Relaxed structures from a DFT study of a Si dangling bond (backed by three Si) near the interface of SiO2 on Si(001)

They can include metastable forms and reference structures, such as a clean host or a free molecule. Learned potentials proposed many of the starting structures, and made any amorphous part.

A reaction's end (H6O86Si166), relaxed in r2SCAN:
258
Lattice="12.1738 0 0 0 12.1738 0 -0.3008 0.1299 29.8115" pbc="T T T"
O 5.984 6.072 0.106
Si 9.369 11.222 0.125
O 3.832 1.404 0.217
Si 2.489 9.038 0.383
Si 11.994 3.866 0.466
Si 11.713 7.936 0.456
O 10.432 10.046 0.5
Si 2.273 0.972 0.559
Si 4.493 5.55 0.632
Si 7.122 10.557 0.639
Si 5.31 1.933 0.705
Si 7.476 6.602 0.679
Si 9.659 3.264 0.885
H 0.123 6.597 0.897
O 9.907 0.251 1.045
Si 2.343 11.024 1.698
Si 3.485 7.342 1.788
Si 6.13 0.083 1.931
Si 1.093 2.485 1.942
Si 7.199 8.574 1.935
Si 8.434 4.921 2.006
Si 10.906 9.441 1.997
Si 4.827 3.742 2.081
Si -0.004 5.496 2.089
Si 9.685 1.381 2.221
Si 5.304 7.999 3.23
Si 0.546 10.416 3.185
Si 4.194 11.566 3.161
Si 2.918 3.128 3.315
Si 1.765 6.603 3.257
Si 7.826 0.685 3.438
Si 11.606 1.768 3.444
Si 6.66 4.283 3.406
Si 10.223 5.569 3.371
Si 9.017 9.079 3.359
Si 1.123 8.522 4.542
Si 3.556 1.221 4.571
Si 5.995 6.173 4.637
Si 4.755 9.794 4.63
Si 10.892 3.672 4.674
Si 2.388 4.9 4.738
Si 8.443 10.963 4.686
Si -0.049 12.104 4.738
Si 7.214 2.479 4.787
Si 9.651 7.337 4.78
Si 1.787 0.601 6.023
Si 5.343 1.831 6.026
Si 0.526 4.301 6.045
Si 11.524 7.964 6.031
Si 2.933 9.141 5.972
Si 6.595 10.357 6.02
Si 9.077 3.073 6.072
Si 4.217 5.524 6.052
Si 7.794 6.731 6.068
Si 10.266 11.544 6.061
Si 9.675 1.228 7.398
Si 1.145 2.449 7.37
Si 4.785 3.669 7.391
Si 8.432 4.896 7.415
Si -0.069 6.125 7.397
Si 3.572 7.348 7.387
Si 7.204 8.553 7.422
Si 10.88 9.747 7.433
Si 2.36 10.955 7.383
Si 5.989 12.189 7.384
Si 7.827 0.634 8.736
Si 11.498 1.853 8.748
Si 2.958 3.073 8.743
Si 6.606 4.266 8.766
Si 10.271 5.517 8.754
Si 1.755 6.72 8.754
Si 5.389 7.935 8.78
Si 9.043 9.136 8.784
Si 0.534 10.387 8.766
Si 4.174 11.565 8.752
Si -0.073 0.049 10.123
Si 3.562 1.239 10.096
Si 7.235 2.452 10.121
Si 10.898 3.688 10.112
Si 2.374 4.893 10.118
Si 5.989 6.087 10.141
Si 9.638 7.297 10.146
Si 1.125 8.542 10.101
Si 4.786 9.762 10.127
Si 8.438 10.994 10.107
Si 1.747 0.657 11.489
Si 5.391 1.84 11.452
Si 9.064 3.098 11.474
Si 0.567 4.273 11.479
Si 4.17 5.49 11.528
Si 7.815 6.673 11.518
Si 11.48 7.921 11.467
Si 2.949 9.133 11.453
Si 6.612 10.393 11.47
Si 10.261 11.622 11.464
Si 9.682 1.294 12.831
Si -0.033 6.097 12.82
Si 7.189 8.545 12.797
Si 10.832 9.763 12.778
Si 2.332 10.958 12.778
Si 5.996 12.22 12.837
Si 1.186 2.48 12.9
Si 4.808 3.633 12.857
Si 8.446 4.859 12.928
Si 3.533 7.343 12.864
Si 8.99 9.194 14.131
Si 0.499 10.323 14.101
Si 4.14 11.55 14.142
Si 7.829 0.745 14.169
Si 11.497 1.901 14.223
Si 10.356 5.508 14.198
Si 5.374 7.976 14.177
Si 3.051 3.009 14.296
Si 6.579 4.222 14.289
Si 1.737 6.693 14.262
Si 9.721 7.399 15.449
Si 8.369 11.064 15.446
Si -0.1 12.153 15.432
Si 5.978 6.161 15.502
Si 3.59 1.099 15.639
Si 2.507 4.888 15.613
Si 1.05 8.544 15.571
Si 4.774 9.78 15.563
Si 10.926 3.71 15.651
Si 7.153 2.389 15.758
Si 7.944 6.588 16.667
Si 10.279 11.438 16.734
Si 1.775 0.106 16.822
Si 2.829 9.355 16.832
Si 6.442 10.926 16.79
Si 8.892 3.55 16.901
Si 0.686 4.324 16.942
Si 11.25 8.462 16.901
Si 5.54 1.048 17.008
Si 4.307 5.573 17.03
O 8.292 5.06 17.147
O 10.732 9.958 17.27
O 2.322 10.823 17.338
O 0.41 5.785 17.611
H 4.797 4.35 17.736
H 10.032 0.152 17.902
O 7.846 7.62 17.928
O 1.266 0.769 18.22
O 1.044 3.356 18.21
O 3.065 8.426 18.177
O 6.891 10.16 18.186
O 9.236 3.098 18.44
O 11.348 7.844 18.411
Si 4.142 7.303 18.666
Si 7.029 8.677 18.829
Si 11.715 6.343 18.852
O 10.377 5.463 18.988
O 5.535 8.08 18.979
Si 1.589 2.099 19.064
Si 4.615 1.352 19.209
O 3.202 2.195 19.251
Si 9.673 4.148 19.605
O 4.337 12.026 19.807
O 3.708 6.721 20.143
O 5.634 2.142 20.193
O 0.418 6.324 20.189
O 7.836 8.819 20.22
O 8.4 4.645 20.439
O 0.796 1.988 20.471
O 10.765 3.421 20.511
H 2.129 11.026 20.574
O 6.061 5.719 20.794
Si 3.46 11.397 21.046
O 8.013 1.483 21.087
H 2.4 7.979 21.097
O 8.726 11.155 21.133
O 10.601 0.881 21.165
Si 11.545 2.208 21.205
Si 4.701 6.361 21.395
Si 6.56 2.037 21.516
Si 7.266 4.932 21.528
Si 8.119 9.712 21.54
Si 9.117 0.449 21.664
Si 0.533 6.953 21.67
O 4.194 10.096 21.668
O 1.708 8.055 21.762
O 6.73 3.525 22.13
O 11.309 7.66 22.051
O 3.35 0.354 22.203
O 5.073 7.708 22.195
O 3.996 5.256 22.334
O 6.712 9.848 22.313
O 9.182 9.041 22.536
O 5.868 1.077 22.633
Si 5.23 9.27 22.58
O 11.787 2.671 22.737
O 0.774 5.698 22.661
O 7.771 5.855 22.76
O 3.903 2.692 23.148
Si 4.34 1.144 23.201
O 9.958 4.577 23.2
Si 10.384 8.24 23.227
O 9.023 0.535 23.282
Si 3.867 4.233 23.582
Si 10.996 3.527 23.862
Si 8.945 5.656 23.859
O 9.736 7.038 24.11
Si 1.074 5.316 24.192
O 11.284 9.151 24.228
O 4.973 9.435 24.18
O 2.44 4.483 24.285
O 11.308 0.25 24.454
Si 9.856 0.941 24.598
O 4.25 0.473 24.678
O 5.028 4.506 24.684
O 10.094 2.531 24.755
O -0.109 4.352 24.751
O 1.702 12 24.966
O 1.173 6.67 25.054
O 4.811 7.051 25.118
O 8.365 5.111 25.256
Si 5.437 8.508 25.43
O 7.066 8.501 25.571
Si 0.224 12.166 25.608
Si 3.092 0.123 25.757
Si 11.18 9.382 25.836
O 9.098 0.446 25.914
Si 4.929 5.621 25.857
O 9.589 9.416 26.113
O -0.249 10.759 26.298
Si 1.133 7.391 26.497
O 2.269 8.545 26.53
O 0.312 1.319 26.573
O 11.873 8.145 26.64
Si 8.059 9.276 26.599
O 2.907 1.413 26.727
Si 7.739 5.078 26.739
O 3.34 11.024 26.716
O 3.645 5.28 26.754
O 6.262 5.732 26.755
O 7.454 10.768 26.785
O 4.837 8.979 26.862
O 7.481 3.56 27.206
Si 3.353 9.504 27.25
Si 8.291 12.093 27.188
Si 1.553 1.94 27.462
O 1.739 3.562 27.601
O 1.384 6.237 27.626
O 8.723 5.911 27.73
O 7.291 1.036 27.765
Si 2.461 5.014 27.818
O 8.113 8.495 28.014
Si 7.315 2.515 28.421
O 9.323 11.688 28.37
Si 8.708 7.18 28.764
O 3.089 9.435 28.849
O 1.293 1.212 28.889
H 6.048 10.474 29.198
O 5.918 2.616 29.254
O 3.182 5.138 29.265
O 10.256 7.508 29.256
O 8.594 2.768 29.361
O 0.652 8.693 29.69

A reaction's end (H6O86Si166), relaxed in r2SCAN:
258
Lattice="12.1738 0 0 0 12.1738 0 -0.3008 0.1299 29.8115" pbc="T T T"
O 0.984 8.294 0.002
O 5.992 6.061 0.101
Si 9.386 11.246 0.123
O 3.903 1.334 0.159
Si 2.44 0.684 0.384
Si 11.987 3.973 0.389
Si 2.489 8.877 0.396
O 10.433 10.067 0.467
Si 4.507 5.532 0.628
Si 11.749 7.634 0.647
Si 7.139 10.559 0.634
Si 5.359 1.91 0.71
Si 7.484 6.599 0.676
Si 9.667 3.302 0.856
O 9.915 0.275 1.055
H 1.627 1.484 1.462
Si 2.38 10.881 1.7
Si 3.534 7.297 1.834
Si 6.153 0.07 1.943
Si 12.119 5.776 1.94
Si 7.219 8.577 1.93
Si 10.916 9.411 1.913
Si 8.441 4.934 2.018
Si 0.892 2.837 2.098
Si 4.822 3.721 2.064
Si 9.668 1.423 2.204
Si 1.744 6.627 3.243
Si 5.337 8.005 3.239
Si 0.506 10.424 3.154
Si 4.202 11.565 3.156
Si 2.908 3.176 3.323
Si 9.049 9.095 3.333
Si 7.832 0.702 3.445
Si 6.654 4.283 3.399
Si 10.261 5.561 3.37
Si 11.522 1.818 3.518
Si 1.126 8.548 4.53
Si 3.522 1.231 4.551
Si 5.998 6.175 4.642
Si 4.761 9.798 4.634
Si 10.838 3.718 4.736
Si 2.369 4.945 4.745
Si 8.452 10.965 4.671
Si -0.047 12.119 4.723
Si 7.2 2.49 4.792
Si 9.654 7.34 4.754
Si 1.775 0.614 6.023
Si 5.319 1.843 6.012
Si 11.52 7.977 6.015
Si 2.928 9.158 5.969
Si 6.601 10.375 6.014
Si 9.039 3.089 6.109
Si 0.516 4.317 6.058
Si 4.21 5.543 6.053
Si 7.803 6.742 6.06
Si 10.265 11.557 6.052
Si 9.666 1.234 7.401
Si 1.138 2.462 7.373
Si 4.771 3.681 7.386
Si 8.414 4.919 7.434
Si -0.074 6.148 7.399
Si 3.567 7.365 7.387
Si 7.202 8.564 7.412
Si 10.878 9.757 7.423
Si 2.356 10.968 7.381
Si 5.978 12.202 7.375
Si 7.816 0.643 8.734
Si 11.489 1.863 8.749
Si 2.952 3.084 8.745
Si 4.169 11.577 8.75
Si 6.588 4.28 8.772
Si 10.267 5.532 8.756
Si 1.751 6.736 8.756
Si 5.387 7.949 8.776
Si 9.04 9.148 8.776
Si 0.528 10.398 8.762
Si -0.079 0.058 10.121
Si 3.557 1.25 10.096
Si 7.228 2.463 10.119
Si 10.893 3.7 10.111
Si 2.367 4.905 10.118
Si 5.976 6.102 10.143
Si 9.632 7.311 10.144
Si 1.12 8.556 10.102
Si 4.781 9.774 10.125
Si 8.428 11.002 10.103
Si 1.742 0.665 11.488
Si 5.387 1.849 11.452
Si 9.058 3.108 11.472
Si 0.562 4.283 11.479
Si 4.161 5.502 11.53
Si 7.809 6.683 11.516
Si 11.474 7.933 11.466
Si 2.944 9.144 11.453
Si 6.606 10.401 11.47
Si 10.253 11.631 11.459
Si 9.676 1.302 12.827
Si -0.039 6.107 12.818
Si 7.182 8.553 12.797
Si 10.826 9.773 12.776
Si 2.327 10.967 12.778
Si 5.99 12.228 12.836
Si 1.182 2.488 12.898
Si 4.802 3.642 12.856
Si 8.44 4.869 12.926
Si 3.525 7.354 12.866
Si 8.985 9.201 14.129
Si 0.494 10.33 14.1
Si 4.136 11.556 14.142
Si 7.825 0.752 14.168
Si 11.492 1.906 14.219
Si 10.351 5.515 14.195
Si 5.368 7.983 14.178
Si 3.046 3.015 14.294
Si 6.574 4.229 14.287
Si 1.73 6.702 14.262
Si 9.716 7.406 15.447
Si 8.364 11.07 15.446
Si -0.105 12.158 15.429
Si 5.972 6.167 15.501
Si 3.587 1.106 15.639
Si 10.921 3.716 15.646
Si 2.502 4.895 15.611
Si 1.044 8.551 15.572
Si 4.769 9.787 15.564
Si 7.148 2.396 15.757
Si 7.939 6.593 16.663
Si 10.274 11.444 16.733
Si 1.77 0.11 16.819
Si 2.825 9.359 16.834
Si 6.438 10.931 16.79
Si 8.889 3.556 16.898
Si 0.682 4.327 16.938
Si 11.245 8.468 16.901
Si 5.537 1.053 17.008
Si 4.302 5.577 17.03
O 8.29 5.067 17.146
O 10.726 9.964 17.271
O 2.317 10.828 17.338
O 0.4 5.789 17.602
H 4.792 4.353 17.734
H 10.028 0.159 17.901
O 7.84 7.625 17.923
O 1.257 0.774 18.215
O 1.041 3.362 18.209
O 3.061 8.429 18.179
O 6.886 10.164 18.187
O 9.236 3.103 18.436
O 11.343 7.849 18.411
Si 4.138 7.305 18.667
Si 11.713 6.348 18.849
Si 7.025 8.68 18.827
O 10.375 5.469 18.994
O 5.531 8.083 18.979
Si 1.585 2.102 19.06
Si 4.61 1.351 19.209
O 3.197 2.193 19.248
Si 9.672 4.15 19.604
O 4.336 12.023 19.805
O 3.709 6.719 20.145
O 5.624 2.143 20.198
O 0.428 6.327 20.178
O 7.833 8.815 20.216
O 8.399 4.641 20.44
O 0.792 1.987 20.467
O 10.763 3.42 20.509
H 2.14 11.005 20.581
O 6.064 5.721 20.797
Si 3.468 11.39 21.049
O 10.595 0.874 21.144
O 8.008 1.482 21.077
H 2.412 7.961 21.107
O 8.714 11.152 21.123
Si 11.539 2.201 21.197
Si 4.701 6.356 21.398
Si 6.557 2.035 21.515
Si 7.266 4.93 21.53
Si 8.125 9.704 21.537
Si 9.111 0.446 21.65
Si 0.544 6.932 21.668
O 4.214 10.1 21.68
O 1.725 8.027 21.779
O 6.729 3.522 22.13
O 11.324 7.642 22.056
O 3.35 0.354 22.199
O 5.065 7.701 22.206
O 4 5.239 22.33
O 6.728 9.824 22.328
O 9.206 9.041 22.517
O 5.87 1.071 22.633
O 0.779 5.66 22.641
Si 5.239 9.261 22.593
O 11.775 2.65 22.733
O 7.776 5.851 22.762
Si 4.344 1.13 23.204
O 3.906 2.679 23.177
O 9.964 4.573 23.203
Si 10.398 8.236 23.223
O 9.023 0.532 23.267
Si 3.876 4.226 23.588
Si 10.992 3.512 23.859
Si 8.952 5.656 23.859
O 9.74 7.041 24.106
Si 1.074 5.297 24.179
O 11.295 9.149 24.224
O 4.985 9.43 24.193
O 2.452 4.486 24.293
O 11.299 0.239 24.453
Si 9.846 0.931 24.591
O 4.255 0.43 24.671
O -0.098 4.323 24.745
O 5.044 4.509 24.68
O 10.088 2.52 24.755
O 1.143 6.663 25.024
O 1.7 11.987 24.954
O 4.814 7.05 25.129
O 8.377 5.115 25.259
Si 5.442 8.504 25.448
O 7.067 8.494 25.607
Si 0.223 12.155 25.597
Si 3.092 12.267 25.747
Si 11.182 9.377 25.834
O 9.073 0.43 25.895
Si 4.945 5.617 25.859
O 9.591 9.428 26.095
O -0.241 10.752 26.298
Si 1.12 7.374 26.472
O 2.262 8.525 26.488
O 0.318 1.316 26.558
O 11.867 8.135 26.634
Si 8.079 9.261 26.626
O 2.92 1.399 26.702
Si 7.751 5.076 26.741
O 3.304 11.009 26.739
O 3.667 5.256 26.757
O 6.277 5.737 26.756
O 7.464 10.748 26.832
O 4.822 8.977 26.873
O 7.474 3.553 27.183
Si 3.326 9.473 27.246
Si 8.289 12.093 27.191
Si 1.568 1.936 27.425
O 1.757 3.546 27.599
O 1.388 6.215 27.589
O 8.738 5.88 27.746
O 7.281 1.037 27.755
Si 2.472 5.008 27.809
O 8.182 8.469 28.029
Si 7.332 2.517 28.407
O 9.338 11.741 28.372
Si 8.752 7.145 28.793
O 3.026 9.364 28.838
O 1.326 1.177 28.856
H 6.041 10.495 29.205
O 5.951 2.623 29.269
O 8.619 2.781 29.332
O 3.178 5.148 29.262
O 10.28 7.411 29.329

A reaction's end (H6O86Si166), relaxed in r2SCAN:
258
Lattice="12.1738 0 0 0 12.1738 0 -0.3008 0.1299 29.8115" pbc="T T T"
O 5.997 6.073 0.092
Si 9.38 11.23 0.115
O 3.832 1.399 0.217
Si 2.491 8.989 0.392
Si 12.016 3.863 0.459
O 10.421 10.061 0.513
Si 2.274 0.954 0.554
Si 4.507 5.559 0.628
Si 11.782 7.683 0.574
Si 7.131 10.567 0.631
Si 5.311 1.928 0.699
Si 7.478 6.63 0.664
Si 9.674 3.318 0.874
O 9.893 0.307 0.987
Si 0.182 5.751 1.693
Si 2.339 11.001 1.684
Si 3.55 7.359 1.803
Si 6.132 0.083 1.925
Si 1.103 2.479 1.93
Si 7.218 8.591 1.936
Si 10.931 9.388 1.941
Si 8.41 4.94 1.996
Si 4.827 3.742 2.069
Si 9.696 1.406 2.189
H 11.144 6.279 2.737
Si 4.19 11.561 3.148
Si 1.805 6.619 3.217
Si 5.342 8.013 3.242
Si 0.53 10.407 3.16
Si 2.921 3.128 3.304
Si 9.048 9.079 3.343
Si 7.837 0.695 3.417
Si 11.617 1.755 3.421
Si 6.648 4.281 3.412
Si 10.045 5.504 3.545
Si 1.119 8.521 4.514
Si 3.555 1.218 4.559
Si 5.992 6.177 4.645
Si 4.755 9.801 4.63
Si 10.918 3.637 4.692
Si 2.379 4.908 4.709
Si 8.451 10.963 4.667
Si -0.046 12.095 4.724
Si 7.218 2.475 4.782
Si 9.59 7.372 4.846
Si 1.785 0.601 6.012
Si 5.34 1.832 6.018
Si 0.54 4.31 6.048
Si 4.201 5.527 6.04
Si 11.527 7.96 6.024
Si 2.923 9.139 5.961
Si 6.597 10.371 6.012
Si 9.074 3.074 6.077
Si 7.75 6.74 6.117
Si 10.266 11.549 6.052
Si 9.674 1.226 7.399
Si 1.149 2.448 7.364
Si 4.78 3.673 7.381
Si 8.428 4.896 7.427
Si -0.073 6.129 7.399
Si 3.565 7.351 7.381
Si 7.183 8.578 7.442
Si 10.88 9.749 7.423
Si 2.356 10.955 7.374
Si 5.988 12.195 7.381
Si 7.825 0.637 8.736
Si 11.498 1.857 8.744
Si 2.959 3.075 8.74
Si 4.17 11.566 8.745
Si 6.597 4.265 8.767
Si 10.27 5.519 8.758
Si 1.753 6.723 8.754
Si 5.371 7.944 8.788
Si 9.043 9.141 8.782
Si 0.532 10.39 8.761
Si -0.075 0.051 10.12
Si 3.559 1.24 10.092
Si 7.231 2.453 10.122
Si 10.897 3.688 10.112
Si 2.372 4.894 10.116
Si 5.984 6.091 10.139
Si 9.635 7.302 10.145
Si 1.121 8.546 10.099
Si 4.774 9.77 10.133
Si 8.436 10.997 10.107
Si 1.744 0.659 11.487
Si 5.387 1.84 11.452
Si 9.061 3.101 11.473
Si 0.567 4.275 11.479
Si 4.167 5.492 11.527
Si 7.811 6.676 11.517
Si 11.477 7.925 11.466
Si 2.94 9.138 11.457
Si 6.609 10.396 11.469
Si 10.259 11.626 11.462
Si 9.679 1.297 12.83
Si -0.035 6.1 12.819
Si 7.185 8.548 12.796
Si 10.829 9.767 12.777
Si 2.326 10.962 12.781
Si 5.993 12.221 12.837
Si 1.185 2.482 12.899
Si 4.805 3.634 12.856
Si 8.443 4.862 12.926
Si 3.529 7.345 12.863
Si 8.987 9.196 14.129
Si 0.494 10.326 14.104
Si 4.137 11.551 14.143
Si 7.827 0.747 14.169
Si 11.494 1.903 14.222
Si 10.354 5.51 14.196
Si 5.37 7.978 14.176
Si 3.049 3.01 14.295
Si 6.576 4.223 14.288
Si 1.734 6.695 14.262
Si 9.718 7.401 15.447
Si 8.366 11.065 15.445
Si -0.104 12.155 15.433
Si 5.975 6.163 15.501
Si 3.588 1.101 15.639
Si 10.923 3.712 15.649
Si 2.505 4.89 15.612
Si 1.047 8.546 15.571
Si 4.771 9.781 15.563
Si 7.15 2.391 15.758
Si 7.941 6.59 16.665
Si 10.274 11.44 16.735
Si 1.772 0.106 16.822
Si 2.827 9.355 16.833
Si 6.439 10.927 16.79
Si 8.889 3.553 16.9
Si 0.684 4.324 16.94
Si 11.247 8.463 16.901
Si 5.538 1.049 17.009
Si 4.304 5.574 17.03
O 8.29 5.063 17.145
O 10.729 9.959 17.269
O 2.319 10.824 17.337
O 0.406 5.785 17.607
H 4.795 4.35 17.734
H 10.025 0.151 17.904
O 7.843 7.623 17.925
O 1.263 0.77 18.22
O 1.042 3.356 18.208
O 3.063 8.426 18.177
O 6.889 10.161 18.186
O 9.234 3.1 18.439
O 11.346 7.845 18.41
Si 4.14 7.304 18.667
Si 7.028 8.678 18.829
Si 11.714 6.344 18.851
O 10.375 5.465 18.988
O 5.533 8.081 18.976
Si 1.588 2.099 19.063
Si 4.613 1.352 19.211
O 3.2 2.195 19.25
Si 9.672 4.149 19.605
O 4.336 12.025 19.808
O 3.709 6.72 20.144
O 5.631 2.144 20.195
O 0.422 6.323 20.184
O 7.835 8.819 20.218
O 8.4 4.645 20.441
O 0.795 1.988 20.47
O 10.766 3.421 20.508
H 2.135 11.018 20.58
O 6.063 5.721 20.797
O 8.011 1.483 21.082
H 2.406 7.97 21.101
O 8.722 11.155 21.128
Si 3.464 11.396 21.051
O 10.599 0.879 21.155
Si 11.543 2.206 21.203
Si 4.702 6.361 21.398
Si 6.559 2.037 21.516
Si 7.267 4.933 21.53
Si 8.123 9.71 21.539
Si 9.115 0.448 21.659
Si 0.537 6.944 21.669
O 4.203 10.1 21.678
O 1.715 8.043 21.767
O 6.731 3.525 22.13
O 11.315 7.652 22.05
O 3.35 0.357 22.203
O 5.071 7.708 22.199
O 3.998 5.254 22.335
O 6.72 9.84 22.319
O 9.194 9.042 22.527
O 5.868 1.076 22.633
Si 5.236 9.268 22.589
O 11.782 2.665 22.735
O 0.777 5.683 22.653
O 7.774 5.855 22.763
Si 4.342 1.142 23.204
O 3.906 2.691 23.155
O 9.961 4.578 23.2
Si 10.392 8.24 23.225
O 9.024 0.534 23.275
Si 3.871 4.233 23.586
Si 10.995 3.523 23.861
Si 8.949 5.658 23.86
O 9.74 7.042 24.108
Si 1.075 5.31 24.188
O 11.295 9.151 24.221
O 4.981 9.433 24.188
O 2.445 4.486 24.29
O 11.303 0.25 24.458
Si 9.851 0.94 24.596
O 4.252 0.466 24.678
O -0.105 4.343 24.749
O 5.035 4.508 24.685
O 10.089 2.529 24.753
O 1.162 6.67 25.04
O 1.702 12.004 24.96
O 4.815 7.05 25.125
O 8.374 5.116 25.259
Si 5.441 8.506 25.441
O 7.068 8.497 25.589
Si 0.226 12.168 25.605
Si 3.092 0.117 25.756
Si 11.185 9.384 25.831
O 9.08 0.446 25.905
Si 4.938 5.619 25.861
O 9.591 9.43 26.089
O -0.241 10.758 26.295
Si 1.128 7.387 26.486
O 2.267 8.538 26.514
O 0.316 1.322 26.57
O 11.87 8.143 26.634
Si 8.074 9.271 26.608
O 2.911 1.408 26.725
Si 7.746 5.072 26.74
O 3.329 11.018 26.717
O 3.658 5.269 26.76
O 6.271 5.732 26.757
O 7.457 10.759 26.805
O 4.831 8.977 26.87
O 7.473 3.547 27.184
Si 3.342 9.495 27.248
Si 8.3 12.086 27.192
Si 1.559 1.936 27.461
O 1.75 3.556 27.612
O 1.385 6.227 27.607
O 8.73 5.884 27.747
O 7.317 1.032 27.797
Si 2.466 5.014 27.817
O 8.166 8.479 28.014
Si 7.321 2.524 28.42
O 9.347 11.674 28.355
Si 8.75 7.161 28.774
O 3.062 9.415 28.843
O 1.295 1.204 28.885
H 6.043 10.47 29.201
O 5.922 2.616 29.252
O 3.179 5.159 29.269
O 10.281 7.446 29.296
O 8.591 2.835 29.359
O 0.69 8.531 29.767
